DFT results

DFT (LDA) run on tetragonal (P42/nmc) Hf0.5Zr0.5O2 with Sr on 6.25% of the cation sites and compensating vacancies on 3.12% of the O sites, clamped to the polar phase's (111) plane at 0% biaxial strain, in its own lowest orientation, one quasi-random Hf15Zr15Sr2O62 cell (remark: the same calculation in r2SCAN+rVV10 missed its lab check; the tetragonal cell is distorted, and is tetragonal only on average) finished: film energy relative to the polar orthorhombic phase (Pca2_1) film = -26.9 meV per formula unit
DFT-PBEsol run on titanium-doped o-HfO2 (Pbcn), dopant content 6.25% of cation sites, coherent with the (001) plane of the polar phase at 0% biaxial strain, in its own most stable orientation, one SQS supercell (Hf30Ti2O64) (remark: not checked against measurements) finished: film energy relative to the polar orthorhombic phase (Pca2_1) film = 62.0 meV per formula unit
DFT (r2SCAN) run on ZrO2, polar orthorhombic phase (Pca21), coherent with the (101) plane of the polar phase at +3% biaxial strain, in its own most stable orientation (remark: not checked against measurements) finished: film energy relative to the polar orthorhombic phase (Pca2_1) film = 0.0 meV per formula unit
DFT (LDA) run on vacancy-compensated Ba-doped HfO2 (monoclinic, P21/c) with 6.25% Ba on cation sites and 3.12% vacancies on O sites, coherent with the (001) plane of the polar phase at -2% biaxial strain, in its own most stable orientation, one SQS supercell (Hf30Ba2O62) (remark: not checked against measurements; the monoclinic phase is strongly distorted) finished: film energy relative to the polar orthorhombic phase (Pca2_1) film = 22.6 meV per formula unit
DFT (r2SCAN) run on t-phase HfO2 (space group P42/nmc) with 6.25 cation% Al and 6.25 cation% Nb, coherent with the (001) plane of the polar phase at -2% biaxial strain, in its own most stable orientation, one SQS supercell (Hf28Al2Nb2O64) (remark: the same calculation in r2SCAN+rVV10 missed its lab check; the tetragonal cell is distorted, and is tetragonal only on average) finished: film energy relative to the polar orthorhombic phase (Pca2_1) film = 23.7 meV per formula unit
r2SCAN+rVV10 run on yttrium-doped HfO2 in the polar Pca2_1 phase, Y on 6.25% of cation sites with compensating V_O on 1.56% of O sites, coherent with the (111) plane of the polar phase at -1% biaxial strain, in its own most stable orientation, one SQS supercell (Hf30Y2O63) (remark: not checked against measurements) finished: film energy relative to the polar orthorhombic phase (Pca2_1) film = -0.1 meV per formula unit
r2SCAN+rVV10 run on tetragonal (P42/nmc) ZrO2:La with La at a cation-site fraction of 6.25% and compensating V_O at an O-site fraction of 1.56%, coherent with the (111) plane of the polar phase at +2% biaxial strain, in its own most stable orientation, one SQS supercell (Zr30La2O63) (remark: this method missed its lab check; the tetragonal cell is distorted, and is tetragonal only on average) finished: film energy relative to the polar orthorhombic phase (Pca2_1) film = -5.4 meV per formula unit
DFT-PBEsol run on Pca2₁ ZrO2 with La on 6.25% and Nb on 6.25% of the cation sites, coherent with the (001) plane of the polar phase at -2% biaxial strain, in its own most stable orientation, one SQS supercell (Zr28La2Nb2O64) (remark: not checked against measurements) finished: film energy relative to the polar orthorhombic phase (Pca2_1) film = -20.7 meV per formula unit